* glassy Si0.72Sc0.28O1.62N0.16: DFT-HSE06 (remark: a learned potential made the glass) theoretical band gap (tail states included) 4.58 eV
* glassy (SiO2)0.684(Al2O3)0.316: DFT-HSE06 (remark: a learned potential made the glass) theoretical band gap (tail states included) 5.79 eV
* glassy (Al2O3)0.403(SiO2)0.507(Y2O3)0.09: DFT-HSE06 (remark: a learned potential made the glass) theoretical band gap (tail states included) 5.51 eV
* glassy (SiO2)0.742(Y2O3)0.258: DFT-r2SCAN (remark: a learned potential made the glass) theoretical band gap (tail states included) 4.78 eV
* glassy (Al2O3)0.379(MgO)0.428(SiO2)0.193: DFT-HSE06 (remark: a learned potential made the glass) theoretical band gap (tail states included) 5.00 eV
* glassy (MgO)0.565(SiO2)0.387(Sc2O3)0.047: DFT-HSE06 (remark: a learned potential made the glass) theoretical band gap (tail states included) 5.42 eV
* glassy Si0.89Sc0.11O1.184N0.507: DFT-HSE06 (remark: a learned potential made the glass) theoretical band gap (tail states included) 4.78 eV
* glassy (SiO2)0.607(MgO)0.346(Ta2O5)0.047: DFT-r2SCAN (remark: a learned potential made the glass) theoretical band gap (tail states included) 3.90 eV
* glassy Si0.42Sr0.29Y0.29O0.917N0.432: DFT-HSE06 (remark: a learned potential made the glass) theoretical band gap (tail states included) 3.89 eV
* amorphous Si oxynitride with 11% N: DFT-HSE06 (remark: a learned potential made the glass) theoretical band gap (tail states included) 4.93 eV
* amorphous La44Si36Ta13Al7 oxide: DFT-HSE06 (remark: a learned potential made the glass) theoretical band gap (tail states included) 5.52 eV
* glassy Si0.77Y0.18Al0.05O1.002N0.589: DFT-HSE06 (remark: a learned potential made the glass) theoretical band gap (tail states included) 4.44 eV
* glassy (Al2O3)0.515(SiO2)0.485: DFT-HSE06 (remark: a learned potential made the glass) theoretical band gap (tail states included) 5.41 eV
* glassy Si0.69Ta0.31O1.732N0.282: DFT-HSE06 (remark: a learned potential made the glass) theoretical band gap (tail states included) 3.84 eV
* glassy (Al2O3)0.397(La2O3)0.19(SiO2)0.286(TiO2)0.127: DFT-r2SCAN (remark: a learned potential made the glass) theoretical band gap (tail states included) 3.58 eV
* glassy (SiO2)0.658(La2O3)0.248(Al2O3)0.094: DFT-HSE06 (remark: a learned potential made the glass) theoretical band gap (tail states included) 5.72 eV
* glassy (Al2O3)0.505(Y2O3)0.193(Ta2O5)0.138(SiO2)0.165: DFT-r2SCAN (remark: a learned potential made the glass) theoretical band gap (tail states included) 4.05 eV
* glassy (MgO)0.625(Al2O3)0.187(SiO2)0.125(Ta2O5)0.062: DFT-HSE06 (remark: a learned potential made the glass) theoretical band gap (tail states included) 4.97 eV
* glassy Si0.46Y0.34Al0.2O1.113N0.412: DFT-HSE06 (remark: a learned potential made the glass) theoretical band gap (tail states included) 4.49 eV
* amorphous Si50Ta42Al8 oxide: DFT-HSE06 (remark: a learned potential made the glass) theoretical band gap (tail states included) 5.10 eV
* glassy (SiO2)0.857(Ta2O5)0.143: DFT-HSE06 (remark: a learned potential made the glass) theoretical band gap (tail states included) 5.36 eV
* glassy (Y2O3)0.287(Sc2O3)0.238(SiO2)0.361(Al2O3)0.115: DFT-HSE06 (remark: a learned potential made the glass) theoretical band gap (tail states included) 5.46 eV
* glassy (SiO2)0.734(La2O3)0.177(Y2O3)0.089: DFT-r2SCAN (remark: a learned potential made the glass) theoretical band gap (tail states included) 4.53 eV
* glassy Si0.72Al0.28O1.07N0.527: DFT-HSE06 (remark: a learned potential made the glass) theoretical band gap (tail states included) 4.55 eV